Calculations on a $\mathrm{Si_{Ga}}$-$\mathrm{Sc_{Ga}}$ pair in wurtzite gallium nitride (P6$_3$mc) (charge +1, C1 symmetry, local vibrational mode: the 2nd highest of 7, mainly a stretch of N-Si) with HSE06 at r2SCAN's lattice yield a harmonic vibrational frequency of 795 cm^-1.
Calculations on a free-standing 1.32 nm thick (101) film of Pt2Si (I4/mmm) (12 atomic layers, both faces Pt-terminated and cut 0.82 Å above the next Si layer, 300 K, current along [1-1-1]) with PBEsol on rescaled r2SCAN geometries (remark: not checked against measurements) yield a Sharvin conductance per unit width with E$_F$ shifted by -0.2 eV of 6.39 G₀/nm, a Sharvin conductance per unit width with E$_F$ shifted by -0.1 eV of 6.27 G₀/nm, a Sharvin conductance per unit width with E$_F$ shifted by +0.1 eV of 9.60 G₀/nm and a Sharvin conductance per unit width with E$_F$ shifted by +0.2 eV of 9.86 G₀/nm.
With r²SCAN, we obtain for cubic cadmium telluride (CdTe) (F-43m) ((100) biaxial tension, equal in-plane strains, zero out-of-plane normal stress) (remark: past the first instability in r2SCAN) a minimum acoustic tensor eigenvalue ρv² under 20% biaxial strain of 4.2 GPa, a minimum acoustic tensor eigenvalue ρv² under 22% biaxial strain of 2.9 GPa and a minimum acoustic tensor eigenvalue ρv² under 24% biaxial strain of 1.5 GPa.
With HSE06 on r2SCAN geometries, we obtain for a Ga atom (bonded to 5 O; 3.66 Å from the defect) at an O vacancy holding one H (charge +1; as H on metal; the missing O was bonded to 3 Ga; nearest metals Ga at 2.0 Å, Ga at 2.0 Å, Ga at 2.2 Å, Ga at 3.1 Å and Ga at 3.3 Å) in Ga$_2$O$_3$ (amorphous) (remark: such values missed their lab check; a learned potential made the glass; the sign means little, as η is near 1) a gallium-71 quadrupolar coupling C_Q of 19.1 MHz.
With DD-r2SCAN, we obtain for $\mathrm{N_{O}}$ in A-type lanthanum oxide (net spin moment: 0 μB for charge +7, 1 μB for charge +6, metastable defect configuration for charge +6) (remark: it has rearranged away from the named sites; one charge is never the lowest (negative U); an unsure charge correction; the host also self-traps holes; such barriers missed their lab check, and real ones can be far lower) a Marcus activation energy for hole capture by the defect in charge state +6 of 1.73 eV.
Calculations on solid Sc(C12H22NO2)3 (C12H22NO2 has SMILES CCC(C=C([O-])C(C)(C)C)=NCCOC) (molecular crystal, SG P21/c, 4 f.u./primitive cell, hypothetical packing modeled on the Er analog) with rev-vdW-DF2 yield a d$_{avg}$(Sc–O) of 2.167 angstrom, a d$_{avg}$(Sc–N) of 2.385 angstrom, a shortest intermolecular O···H distance of 2.41 angstrom, a shortest intermolecular C···H distance of 2.73 angstrom and a minimum intermolecular H–H distance of 2.16 angstrom.
With PBEsol on HSE06 geometries, we obtain for a $\mathrm{Ti_{Zr}}$-$\mathrm{Si_{Zr}}$ pair in baddeleyite (zirconia) (charge +1, spin 1/2, about C1 symmetry, nucleus: Zr with 7 O at 2.02 to 2.46 Å, 2.12 Å from the atom with the most spin) (remark: a lower, rearranged state exists) an e²qQ/h (⁹¹Zr) of 37.8 MHz and a spin-up minus spin-down electron count in the atom's Voronoi cell of -0.011 electrons.
Calculations on $\mathrm{B_{Ge}}$ in alpha-quartz germanium dioxide (P3$_1$21) (total spin moment of 1 μB in the 0 charge state and 0 μB in the -1 charge state) with r²SCAN (remark: such energies were too low in their lab check) yield a vertical emission energy for radiative capture of an electron by the defect in charge state 0 of 0.95 eV, a vertical optical ionization energy, electron to the conduction band, initial charge state -1 of 3.69 eV, a vertical PL energy, valence band hole captured by the defect at q = -1 of 0.53 eV and an E$_{abs}$ for hole photoemission to the valence band from q = 0 (vertical) of 3.27 eV.
Calculations on an N atom (in a molecule with no bond to the surface; bonded to H and 2 C; accepting an H bond from O) of intact adsorbed HNEt2 on amorphous SiO$_2$ surface at a coverage of 4.1 OH per nm² (adsorbed at a surface density of 0.69 × 10¹⁴ per cm²) with PBEsol ΔSCF on r2SCAN+rVV10 geometries (remark: not checked against measurements; one small patch, and a learned potential made the glass; the surface is metastable, as it has a lower form; at best metastable, as a reacted form is lower) yield a core-level N 1s binding-energy shift (relative to N bonded to H and 2 C in gaseous HNEt2) of 0.61 eV.
With RPBE//rev-vdW-DF2, we obtain for SiH(CH$_3$)$_3$(a) → SiH(CH$_3$)$_2$(a) + CH$_3$(a) on chlorine-precovered molybdenum (110) at 8.0 Cl nm⁻² (in-plane cell area 1.12 nm²) (remark: the barrier may be too high, as the path starts above the reactants' lowest state; the layer rearranges into a higher form than its reference, and a lower one may exist; the reactant is unbound in this method, so this means little) a transition-state energy relative to the adsorbed reactant of 3.72 eV.
Calculations on a single S atom inserted into amorphous Ti$_{42}$Si$_8$N$_{50}$ (in one cell, at the highest saddle of the easiest endless path, with nearby atoms N 2.07, Si 2.14, Ti 2.29, Ti 2.55 Å away) with r²SCAN (remark: a learned potential made the glass) yield a Bader atomic charge q(S) of -1.01 e, an estimated sulfur partial volume v_S of 9.3 Å3 and a Δr$_{max}$ over all host atoms (found for N) of 2.71 angstrom.
With HSE06 on r2SCAN geometries, we obtain for a single interstitial La atom in a-Si$_4$O$_5$N$_2$ (ground-state site in each structural model, averaged over models) (remark: not checked against measurements; a learned potential made the glass; charge or spin leaves the guest in some cells) a charge-state transition level (+/0) referenced to the VBM of 4.33 eV.
Calculations on the scission by aqueous HF$_2$⁻ of the Zr–N bond in a Zr(OH)$_3$-NHZr(OH)$_3$ cluster modeling the oxidized surface of zirconium nitride (extra explicit waters: 3, etchant: 1 M, path: new group binds to the metal first) with r2SCAN-D4/SMD//B3LYP-D4 (remark: this method missed its lab check; includes the metal's uptake of water; the metal may hold too few waters; forms with a further bridge, which can be much lower, were left out) yield a Gibbs free energy of the reactant complex relative to the separated reactants at 25 °C of -132.5 kJ/mol, a free energy of the Zr–F bond-forming transition state TS1 relative to the isolated reactants at 25 °C of -114.3 kJ/mol, a Gibbs free energy of the first intermediate (bond intact, new non-water ligand on the metal) relative to the separated reactants at 25 °C of -171.6 kJ/mol, a Gibbs energy of the Zr–F bond-forming transition state (TS2) at 25 °C measured from the reactants at infinite separation of -152.5 kJ/mol, a Gibbs free energy of the second intermediate (bond intact, new non-water ligand on the metal) relative to the separated reactants at 25 °C of -209.5 kJ/mol and a Gibbs free energy of TS3 (Zr-N bond cleavage) relative to the separated reactants at 25 °C of -148.0 kJ/mol.
With rev-vdW-DF2, we obtain for the band of the Mo-S stretch of S bonded to Ge and Mo (one mode per cell) at the reacting site after the step S-H* + MoO2Cl2 → S-MoO2Cl* + HCl on Ge(100)-(2×1) with coadsorbed SH and H (one pair per dimer, all SH along one edge of the dimer row) (in-plane cell area of 1.3 nm²) (remark: the product may have lower forms) a mean length of the bonds involved in the stretch of 2.268 angstrom.
Calculations on (Ca, Zr)-codoped w-GaN with Ca on 16.7% and Zr on 16.7% of cation sites ((0001) film, ε$_{xx}$ = ε$_{yy}$ = 0%, single SQS cell (Ga$_{32}$Ca$_8$Zr$_8$N$_{48}$)) with r2SCAN+rVV10 (remark: this method missed its lab check) yield an electronic dielectric constant in the basal plane of 5.96 and an electronic dielectric constant along [0001] of 6.06.
Calculations on the reaction O-SiH2I* + H2O → O-SiH2(OH)* + HI (co-reactant's ligand exchange; following O-H* + SiH2I2 → O-SiH2I* + HI; the grafted Si is bonded to one O of the surface) on OH-terminated amorphous InGaZnO$_4$ (6.9 OH/nm²) (A = 1.16 nm² per surface cell) with RPBE//r2SCAN+rVV10 (remark: r2SCAN+rVV10 missed its lab check on barriers; a higher saddle may lie on the way; a lower path may exist; one patch of a glass that a learned potential made) yield an energy barrier from a local minimum to a saddle point, largest along the path of 1.07 eV.